Simulation summary

Y4ScSiTe5 in C2/m, monoclinic; BEEF-vdW (remark: doubtful: it includes the strain energy of another functional's geometry); Sc5SiTe5–Y5SiTe5 mixing energy (C2/m endmembers as reference): 20.30 meV per atom